Ce1 O1 Te2 V1 [C2/m] | r2SCAN meta-GGA | mean atomic volume 22.6 A^3/atom
Ga1 La1 [P2_12_12_1] | r2SCAN meta-GGA | mean atomic volume 26.7 A^3/atom
Mn2 N8 Ni1 Sr8 [C2/m] | r2SCAN meta-GGA | mean atomic volume 18.8 A^3/atom
Al1 Ba1 Ir1 Zn2 [P4/mmm] | r2SCAN meta-GGA | mean atomic volume 23.0 A^3/atom
Fe1 Pt9 V2 [P4/mmm] | r2SCAN meta-GGA | mean atomic volume 14.8 A^3/atom
Ag13 Ga2 [P-1] | r2SCAN meta-GGA | mean atomic volume 17.1 A^3/atom
Ni8 Sb1 Si2 [C2/m] | r2SCAN meta-GGA | mean atomic volume 11.6 A^3/atom
Al2 Ni4 Sc3 [C2/m] | r2SCAN meta-GGA | mean atomic volume 15.5 A^3/atom
Cd1 F6 Fr2 Na1 [Fm-3m] | r2SCAN meta-GGA | mean atomic volume 18.5 A^3/atom
Np1 Rb1 Te3 Tl1 [P2_1/m] | r²SCAN+rVV10 | mean atomic volume 37.4 A^3/atom
Ga1 In1 Pb2 S5 [Cmc2_1] | r2SCAN meta-GGA | mean atomic volume 23.6 A^3/atom
NiPt6Cu [C2/m] | r2SCAN meta-GGA | mean atomic volume 14.4 A^3/atom
Fe2Pd3Cu3 [Immm] | r2SCAN meta-GGA | mean atomic volume 13.0 A^3/atom
Ca1 F8 Tl2 [C2/m] | r2SCAN meta-GGA | mean atomic volume 15.5 A^3/atom
Ag2 La1 Y3 [P4/mmm] | r2SCAN meta-GGA | mean atomic volume 27.8 A^3/atom
Ag2 Cu1 F6 Ni1 [P2_1/c] | r²SCAN+U | mean atomic volume 12.2 A^3/atom
Cu2 Nb3 Ti2 [C2/m] | r2SCAN meta-GGA | mean atomic volume 15.9 A^3/atom
Pb2In3PaTe6 [C2/m] | r²SCAN+rVV10 | mean atomic volume 34.3 A^3/atom
N4 Ni1 Zr6 [Cmcm] | r2SCAN meta-GGA | mean atomic volume 13.9 A^3/atom
Fe6 Ge4 Zr1 [R-3m] | r2SCAN meta-GGA | mean atomic volume 13.7 A^3/atom
Cu4 Ni1 Y1 [P-6m2] | r2SCAN meta-GGA | mean atomic volume 14.2 A^3/atom
Rb6AlAs3 [P21/m] | r²SCAN+rVV10 | mean atomic volume 33.8 A^3/atom
Cu1 Mn2 O24 P6 V3 [P1] | r²SCAN+U | mean atomic volume 12.1 A^3/atom
Ba1 Ca4 Si3 [P4/mmm] | r2SCAN meta-GGA | mean atomic volume 30.2 A^3/atom